Computed values

Formula & Symmetry & Functional & Remark & Result \\
\hline
tetragonal IrCoZn2 & No. 123 & MACE-MPA-0 (machine-learned potential) & doubtful: it relaxed to a cell whose proportions differ from the given one's by over 8% & C44 108.2 GPa; Poisson's ratio from the Hill-averaged bulk and shear moduli 0.316; longitudinal sound velocity vl (polycrystalline) 4.635 km s⁻¹; transverse wave speed cT in a polycrystalline solid 2.402 km s⁻¹; Debye temperature from elastic constants 339.5 K \\
monoclinic In2AlP2As & No. 8 & HSE06 & - & Al-site bond length averaged over the 4 nearest neighbours 2.410 Å \\
cubic Re3Si & No. 225 & HSEsol & - & mean atomic volume 13.7 A^3/atom \\
orthorhombic GaAl2BSb4 & No. 44 & r2SCAN & - & mass density 4.877 g cm⁻³; mean distance to the closest neighbouring atom 2.494 Å; unit cell dimension a 4.428 Å; length of lattice vector b 13.65 Å; c 7.003 Å; average distance from the Sb site to its first coordination shell 2.545 Å \\